CH2CCCHCHCHCO adsorbate on Rh(211) by RPBE//rev-vdW-DF2 (remark: the same calculation in rev-vdW-DF2 missed its lab check) -> formation energy (against CH4(g), H2O(g) and H2(g)) 9.34 eV
one Cl atom replacing one O atom in a-InGaZnO4, at an O site originally bonded to Ga at 1.83 Å, In at 2.11 Å, In at 2.18 Å, In at 2.27 Å, Fermi level at the conduction band minimum, against ½Cl2 and ½O2 by HSE06 (relaxed in HSE06) (remark: a learned potential made the glass; not checked against measurements; one site in one model; a lower form of another sort isn't counted) -> formation energy (charge +1) 3.05 eV
Ru(cod) adsorbed on Ru(0001), cod: 1,5-cyclooctadiene by rev-vdW-DF2 (remark: this method missed its lab check) -> formation energy (against Ru(s), CH4(g) and H2(g)) 7.30 eV
Al(CH3) adsorbate on Mo(111) by rev-vdW-DF2 (remark: this method missed its lab check) -> formation energy (against Al(s), CH4(g) and H2(g)) -1.15 eV
CH adsorbed on the Ir(111) surface with 7.8 preadsorbed CH per nm², 1.03 nm² cell by optB88-vdW//rev-vdW-DF2 (remark: the same calculation in rev-vdW-DF2 missed its lab check on clean surfaces) -> formation energy (against CH4(g) and H2(g)) 1.15 eV, change in adsorption energy from the clean surface (positive if weaker) 0.66 eV
O-site N in amorphous Ga-Zn mixed oxide ([Ga]:[Zn] = 1:5), at an O site originally bonded to Zn at 1.93 Å, Zn at 1.95 Å, Zn at 1.95 Å, Zn at 2.02 Å, Fermi level at the conduction band minimum, against ½N2 and ½O2 by DD-PBE0 (remark: a learned potential made the glass; not checked against measurements, and a related check on crystals missed; one site in one model) -> formation energy (charge +1) 6.76 eV, formation energy (charge -1) 3.17 eV